First-principles data

A Sn atom occupying a Hf lattice site in baddeleyite-type HfO2 (in the q = -2 charge state) was studied in r2SCAN, where its distance from Sn to O (the 4th nearest O) equals 2.44 Å, its stretching force constant between Sn and O (the 4th nearest O) equals 0.7 eV/Å², its distance from Sn to O (the 5th nearest O) equals 2.51 Å, its stretching force constant between Sn and O (the 5th nearest O) equals 0.2 eV/Å², its distance from Sn to O (the 6th nearest O) equals 2.55 Å and its stretching force constant between Sn and O (the 6th nearest O) equals 0.5 eV/Å².
Within HSE06, a Sn atom occupying a Ge lattice site in rutile GeO2 [P4_2/mnm] (neutral charge state) is found to have a distance from Sn to O (the 4 nearest O) of 2.00 Å, a stretching force constant between Sn and O (the 4 nearest O) of 12.4 eV/Å², a distance from Sn to O (the 5th to 6th nearest O) of 2.01 Å and a stretching force constant between Sn and O (the 5th to 6th nearest O) of 11.1 eV/Å².
A Sn atom occupying an Al lattice site in sapphire (Al2O3) (in the q = +1 charge state) was studied in r2SCAN, where its distance from Sn to O (the 3 nearest O) equals 1.97 Å, its stretching force constant between Sn and O (the 3 nearest O) equals 16.0 eV/Å², its distance from Sn to O (the 4th to 6th nearest O) equals 2.08 Å and its stretching force constant between Sn and O (the 4th to 6th nearest O) equals 7.9 eV/Å².